DFT results

amorphous In-Ga-Zn oxide (In:Ga:Zn = 2:1:3), 90 O atoms, defect-free, quenched sample 6 by r²SCAN (remark: not checked against measurements; a learned potential made the glass) -> mean initial-state 1s binding energy of the 3 O atoms bound to 1 In and 2 Ga minus that of all O atoms 0.01 eV, mean initial-state O 1s BE of the 3 atoms with a first shell of 1 In, 2 Ga and 1 Zn minus that of all O atoms 0.69 eV, mean initial-state O 1s BE of the 4 atoms with a first shell of 1 In, 1 Ga and 1 Zn minus that of all O atoms 0.06 eV, mean initial-state O 1s BE of the 15 atoms with a first shell of 1 In, 1 Ga and 2 Zn minus that of all O atoms 0.14 eV, mean initial-state 1s binding energy of the 4 O atoms bound to 1 In and 2 Zn minus that of all O atoms -0.36 eV, mean initial-state 1s binding energy of the 12 O atoms bound to 1 In and 3 Zn minus that of all O atoms -0.21 eV
Se-doped InAlP₂ (P4̅m2), 3.12% Se_P, 6.8×10²⁰ cm⁻³, periodically doped ordered alloy, neutral impurities, r2SCAN cell parameters from before doping, excluding SOC by LAK on r²SCAN geometries (remark: not checked against measurements; the sampled k-points may miss some valleys) -> EF − E_CBM 0.239 eV
the gas-phase ligand exchange WBr5 + AlCl3 → WBr4Cl + AlBrCl2 by collision-limit rate theory on PBE0-D3(BJ)//ωB97X-D3(BJ) (remark: not checked against measurements; no saddle was found, and the real rate may be far lower; strong spin-orbit coupling is left out) -> log10 of the upper-bound bimolecular rate constant in cm³/(molecule·s) at 100 °C (high-pressure limit) -9.8, log10 of the upper-bound bimolecular rate constant in cm³/(molecule·s) at 200 °C (high-pressure limit) -9.8, log10 of the upper-bound bimolecular rate constant in cm³/(molecule·s) at 300 °C (high-pressure limit) -9.7, log10 of the upper-bound bimolecular rate constant in cm³/(molecule·s) at 400 °C (high-pressure limit) -9.7
O* on Ir(111) with 7.8 pre-adsorbed CO* per nm², in-plane cell area 1.03 nm² by RPBE//rev-vdW-DF2 (remark: the same calculation in rev-vdW-DF2 missed its lab check on clean surfaces) -> formation energy (reference species: H₂O(g), H₂(g)) 1.25 eV, ΔΔE_ads vs. clean surface (positive = weaker binding) 0.40 eV
Y₂O₃ (Ia3̄), bixbyite-type, [100] tensile loading, all other stress components relaxed by RPBE (remark: the same calculation in r2SCAN missed its lab check; in r2SCAN an instability sets in before the peak; the crystal gives way abruptly) -> ideal strength in tension (first peak of the true stress vs. strain curve) 33.6 GPa
InAl₃P₄ (P4̄3m), Tiᵢ, ordered alloy, chemical potentials referenced to the elemental phases by r²SCAN with HSE06 band edges (remark: a lower state may be missing; not checked against measurements) -> midgap formation energy 1.32 eV, equilibrium charge state for a mid-gap Fermi level 1 e
initially bare Si(100), with buckled dimers (p(2×2)), after adding 10.2 Cl per nm², one impact of a neutral 35 eV Ar atom, incident along the normal, on a line that passes 1.55 Å from Cl 0.7 Å below the top and 1.81 Å from Cl 1.9 Å below the top, slab at 0 K, depths below the host's highest atom, negative above it by r²SCAN molecular dynamics (remark: one trajectory, not a mean) -> nearest-neighbor distance dNN of the projectile at 1 fs 3.66 Å, nearest-neighbor distance dNN of the projectile at 6 fs 3.09 Å, nearest-neighbor distance dNN of the projectile at 11 fs 2.55 Å, nearest-neighbor distance dNN of the projectile at 16.1 fs 2.11 Å, nearest-neighbor distance dNN of the projectile at 21.5 fs 1.89 Å, nearest-neighbor distance dNN of the projectile at 27.4 fs 2.10 Å
MoP (P6̄m2), Sc diffusing by the vacancy mechanism, on the Mo sublattice, in a pair with one Mo vacancy by r²SCAN (remark: this method missed its lab check; a structure wasn't relaxed in its final electronic state) -> Ea for diffusion at constant cv 3.87 eV